We ran r2SCAN+D3(BJ) on HgSiN₂ (P3m1) (at 10 GPa) (remark: doubtful) and found that its near-Fermi-level density of states (DOS, window half-width ≈ 0.2 eV) is 0.059 states/eV per atom.
We ran GGA-PBEsol on AgCu₂Sn (R3̄m) and found that its near-Fermi-level density of states (DOS, window half-width ≈ 0.2 eV) is 0.228 states/eV per atom.
We ran GGA-PBE on rocksalt vanadium(IV) carbide and found that its near-Fermi-level density of states (DOS, window half-width ≈ 0.2 eV) is 0.565 states/eV per atom and its ⟨v_F⟩ is 4.670 10⁵ m/s.
When NbSTe (R3m) is calculated with GGA-PBE, the near-Fermi-level density of states (DOS, window half-width ≈ 0.2 eV) is 0.966 states/eV per atom and the ⟨v_F⟩ is 2.202 10⁵ m/s.
When IrNiSi₂ (Pmn2₁) is calculated with r²SCAN, the near-Fermi-level density of states (DOS, window half-width ≈ 0.2 eV) is 0.160 states/eV per atom.
When CeZrNi₄ (F4̄3m) (+3% uniaxial strain along [111], other dimensions held) is calculated with LDA, the near-Fermi-level density of states (DOS, window half-width ≈ 0.2 eV) is 1.537 states/eV per atom, the E(ε) − E(0) is 9.152 meV atom⁻¹ and the uniaxial stress (tension positive) is 7.059 GPa.
We ran GGA-PBE on B2 PtTi (remark: doubtful) and found that its near-Fermi-level density of states (DOS, window half-width ≈ 0.2 eV) is 1.454 states/eV per atom.
We ran rVV10 on Pt₂Al₃ (P3̄m1) and found that its near-Fermi-level density of states (DOS, window half-width ≈ 0.2 eV) is 0.179 states/eV per atom.
When Sr₂MnFeO₆ (P4/mmm) (-0.75% biaxial strain in the (001) plane) is calculated with GGA-PBEsol, the near-Fermi-level density of states (DOS, window half-width ≈ 0.2 eV) is 0.300 states/eV per atom, the spin polarization near the Fermi level is 32.95 %, the largest atomic spin magnetic moment is 2.764 μB, the E(ε) − E(0) is 1.615 meV atom⁻¹ and the average in-plane stress (tensile positive) is -2.610 GPa.
When SnPtS₂Te₂ (P2/m) is calculated with TPSS, the near-Fermi-level density of states (DOS, window half-width ≈ 0.2 eV) is 0.221 states/eV per atom.
When MnFePdNi₅ (Amm2) is calculated with GGA-PBE, the near-Fermi-level density of states (DOS, window half-width ≈ 0.2 eV) is 0.707 states/eV per atom, the spin polarization near the Fermi level is -45.95 % and the largest atomic spin magnetic moment is 3.452 μB.
We ran GGA-PBEsol on a sheet of CoTiO2Br2 (+2% uniaxial strain in its plane, at right angles to a shortest lattice vector) and found that its near-Fermi-level density of states (DOS, window half-width ≈ 0.2 eV) is 0.471 states/eV per atom, its spin polarization near the Fermi level is -74.95 %, its largest atomic spin magnetic moment is 2.384 μB, its E(ε) − E(0) is 3.145 meV atom⁻¹ and its 2D uniaxial stress σ (positive in tension) is 2.327 N/m.
We ran GGA-PBEsol on Pd₅CoGe₃ (Amm2) and found that its near-Fermi-level density of states (DOS, window half-width ≈ 0.2 eV) is 0.500 states/eV per atom.
When NbWAsP₃ (Cm) (-1.2% biaxial strain in the (001) plane) is calculated with GGA-PBEsol, the near-Fermi-level density of states (DOS, window half-width ≈ 0.2 eV) is 0.367 states/eV per atom, the E(ε) − E(0) is 4.467 meV atom⁻¹ and the average in-plane stress (tensile positive) is -3.849 GPa.
We ran optB86b-vdW on FePtNi (P3m1) (+1% biaxial strain in the (0001) plane) and found that its near-Fermi-level density of states (DOS, window half-width ≈ 0.2 eV) is 0.927 states/eV per atom, its ⟨v_F⟩ is 3.769 10⁵ m/s, its spin polarization near the Fermi level is -59.78 %, its largest atomic spin magnetic moment is 2.805 μB, its E(ε) − E(0) is 3.286 meV atom⁻¹ and its average in-plane stress (tensile positive) is 4.083 GPa.
We ran LDA on SiNbN₂ (I4₁/amd) and found that its near-Fermi-level density of states (DOS, window half-width ≈ 0.2 eV) is 0.435 states/eV per atom.